Pd4Au3Al in I4/mmm by EAM (force field) (remark: doubtful: it relaxed to a cell whose proportions differ from the given one's by over 8%) -> V/N 15.8 Å³/atom
CsLiCu2Br4 (010) in I222, 12.5 Å thick layer by HISS+SOC -> ionization energy 7.08 eV
HgZn3Te4 in R3m, bismuth-for-tellurium substitution (BiTe) (site 4 of 4), 1 in every 16 substituted by PET-OMat-S (machine-learned potential) -> energy of substitution 1.63 eV
InP in P4_2/mnm by vdW-DF-cx -> computed minimum direct energy gap 0.664 eV; vs experiment: InP (zinc blende, F-43m): band gap 1.34 eV (300 K)
Ge2Si3 (110) in C2/c, 9.4 Å layer with hydrogen surface passivation by DFT (r2SCAN) -> electron affinity χ 3.31 eV
ErCuAl (10-10) in P-62m, 6.0 Å thick layer by DFT-PBEsol -> density of electronic states g(E) within roughly 0.2 eV on either side of the Fermi level 2.806 states/eV per atom, electron spin polarization in an energy window around EF -76.85 %, highest spin magnetic moment among all atomic sites 2.515 μB
CaFeO2Br in C2/m by CHGNet 0.3.0 (machine-learned potential) -> V/N 17.9 Å³/atom
MgC2 in P4_2/mnm, silver-for-magnesium substitution (AgMg), 1 in every 16 substituted by DFT (r2SCAN) -> energy of substitution 3.82 eV
TiRhPtAu (100) in I-4m2, 9.9 Å thick layer by hybrid DFT (HSE06) (remark: doubtful: it includes the strain energy of another functional's geometry) -> surface formation energy 2.13 J/m^2
Ti2Ru3RhAl2 in Pmm2 by r2SCAN+rVV10 -> density of electronic states g(E) within roughly 0.4 eV on either side of the Fermi level 0.330 states/eV per atom
Fr3Cu2AgSb2 in C2/m by DD-r2SCANH -> computed band-gap energy 2.12 eV
SrPdSb in P63/mmc, (11-20) surface, 9.0 Å film by DFT (r2SCAN) -> nearest-neighbor distance averaged over all atoms 2.794 angstrom, z_max − z_min of the slab's atomic positions 7.221 angstrom, shortest interatomic distance d_min 2.574 angstrom
In6GaN2As5 in R3m, neutral vacancy on the arsenic sublattice (VAs) (site 2 of 5), relative to the pure elements, supercell of 42 atoms by DFT (r2SCAN) -> energy of formation 1.75 eV
Ga2SSeTe in Cm by r2SCAN+D3(BJ)-ATM+SOC -> computed largest gap near EF 1.007 eV, computed HOMO-LUMO gap 1.007 eV
Pd6Ag5Bi (010) in Cmmm, 12.5 Å thick layer by DFT-PBEsol -> computed band-gap energy 0.00 eV
Y3PtZn2 in P-3m1 by DFT (LDA) -> density of electronic states g(E) within roughly 0.2 eV on either side of the Fermi level 0.609 states/eV per atom
PbSbO2I, (110) film, about 11 Å thick (on the ordered crystal's own axes), with Br for the outermost I by HISS -> computed band-gap energy 3.65 eV
CrAlF6 in P-31c, neutral vacancy on the fluorine sublattice (VF), relative to the pure elements, supercell of 48 atoms by DFT (r2SCAN) -> energy of formation 5.36 eV
PtPd2Al (101) in I4/mcm, 11.1 Å thick layer by r2SCAN+SOC (remark: doubtful: it includes the strain energy of another functional's geometry) -> surface formation energy 1.62 J/m^2
Pd5Sn7 in I4mm, arsenic-for-tin substitution (AsSn) (site 2 of 3), 1 in every 21 substituted by DFT (r2SCAN) -> energy of substitution 0.44 eV
Te (001) in Pm-3m, 9.5 Å thick layer by optB88-vdW (remark: doubtful: it includes the strain energy of another functional's geometry) -> surface formation energy 0.35 J/m^2
Nb3WC4 in R-3m, Mo substituting for W, 1 in 4 by DFT (r2SCAN) -> length of lattice vector a 3.148 angstrom, lattice parameter c 30.79 angstrom, ⟨dNN⟩ (dopant site, 6-fold coordination) 2.208 angstrom, atomic volume change ΔΩ/Ω0 0.003 %
CaRu4Sn6 (001) in I-42m, 4.9 Å thick layer by rMS-RPBEl -> workfunction 4.33 eV
Ti2PBi in P63/mmc, (11-20) surface, 5.4 Å film by hybrid DFT (HSE06) (remark: doubtful: it includes the strain energy of another functional's geometry) -> surface formation energy 1.43 J/m^2